compound  symmetry  case  functional  remark  result
GaMg$_{2}$SbN$_{4}$  Pmn2$_{1}$, No. 31  Zn replacing Ga  r2SCAN with HSE06 band edges  -  ε(0/−) − E$_{v}$ 0.97 eV; E$_{c}$ − ε(0/−) 1.67 eV
HfMg$_{2}$O$_{4}$  C2/m, No. 12  N replacing O, 4i site at (0.45, 0, 0.21)  r2SCAN with HSE06 band edges  -  ε(+/0) − E$_{v}$ 1.01 eV; E$_{c}$ − ε(+/0) 4.47 eV; ε(0/−) − E$_{v}$ 2.35 eV; E$_{c}$ − ε(0/−) 3.13 eV
VTaO$_{5}$  P2$_{1}$/c, No. 14  native Ta interstitial  DD-RSH-CAM  -  ε(5+/4+) − E$_{v}$ 2.75 eV; E$_{c}$ − ε(5+/4+) 2.38 eV
AgAlP2S6  Fdd2  As on S's site, site 16b at 0.01 0.28 0.84  r2SCAN with HSE06 band edges  -  ε(0/−) − E$_{v}$ 1.56 eV; E$_{c}$ − ε(0/−) 1.60 eV
MgCaSrSbAs  Cmc2$_{1}$, No. 36  Sb vacancy  HSE06  -  ε(2+/+) − E$_{v}$ 0.46 eV; E$_{c}$ − ε(2+/+) 1.10 eV; ε(+/0) − E$_{v}$ 1.52 eV; E$_{c}$ − ε(+/0) 0.04 eV
2H-WSe2  P63/mmc  Al on W's site  DD-RSH-CAM  further charges may be stable  ε(0/−) − E$_{v}$ 0.57 eV; E$_{c}$ − ε(0/−) 0.95 eV
ZnCd$_{2}$Se$_{2}$S  Cmc2$_{1}$, No. 36  Se vacancy  DD-RSH-CAM  -  ε(2+/0) − E$_{v}$ 1.39 eV; E$_{c}$ − ε(2+/0) 1.19 eV
sapphire (Al$_{2}$O$_{3}$)  -  F-vacancy pair (F$_{O}$–V$_{O}$)  PBE0  F_O–v_O(-2) has rearranged away from the named sites  ε(−/2−) − E$_{v}$ 8.33 eV